| Compound | Symmetry | Method | Remark | Formation energy from the elements [eV per atom] |
|---|---|---|---|---|
| InZn₃ | Cmcm, orthorhombic | HSE06 hybrid DFT | doubtful: it includes the strain energy of another functional's geometry | 0.1 |